DFT results

We ran r²SCAN on Re4Se5Te3 in P3m1 (remark: doubtful: it includes the strain energy of another functional's geometry) and found that its ΔH_f is 0.00 eV per atom.
We ran r²SCAN on CSi7Sn4 in P3m1 and found that its ΔH_f is 0.44 eV per atom.
We ran r²SCAN+rVV10 on Ba3Co in Cmmm and found that its ΔH_f is 0.42 eV per atom.
We ran rev-vdW-DF2 on ScAs3Se4Te2 in Cm and found that its ΔH_f is -0.43 eV per atom.
When HfS6TaV in R-3 (R-3 ordering, 100% unlike pairs) is calculated with r²SCAN+D3(BJ), the ΔH_f is -1.41 eV per atom.
When Bi2Ni9Zn in P4/mmm is calculated with vdW-DF2, the ΔH_f is 0.21 eV per atom.
When orthorhombic cesium lead bromide in Pnma is calculated with BEEF-vdW, the ΔH_f is -1.54 eV per atom.
We ran PET-OMAD-S (machine-learned potential) on HgS2Te3Zn4 in R3m and found that its ΔH_f is -0.42 eV per atom.
When SSe7Sn3Ti in P3m1 is calculated with PET-OMat-S (machine-learned potential) (remark: doubtful: it includes the strain energy of another functional's geometry), the ΔH_f is -0.50 eV per atom.
We ran r²SCAN on Sn4FeAl2O in P-3m1 and found that its ΔH_f is 0.12 eV per atom.
When CoIn8Y2 in P4/mmm is calculated with GGA-PBEsol, the ΔH_f is -0.37 eV per atom.
When AsBi3S3 in P21/m is calculated with PET-MAD-S 1.6 (machine-learned potential), the ΔH_f is -0.28 eV per atom.
We ran GGA-PBEsol on KO4Cl in P42/nmc and found that its ΔH_f is -0.75 eV per atom. In experiments on KO4Cl (orthorhombic, Pnma), the formation enthalpy is -433 kJ/mol, or -0.748 eV/atom.
We ran DFT-LDA on C14H14F2N2OZn in P-1 (remark: doubtful: it includes the strain energy of another functional's geometry) and found that its ΔH_f is -0.29 eV per atom.
We ran HSE on HgTe in F-43m (remark: doubtful: it includes the strain energy of another functional's geometry) and found that its ΔH_f is -0.27 eV per atom. In the lab, HgTe (F-43m) shows a formation enthalpy of -33.9 kJ/mol (298 K).
We ran GGA-PBEsol on TaAlCo4Mo2 in P-4m2 and found that its ΔH_f is 0.02 eV per atom.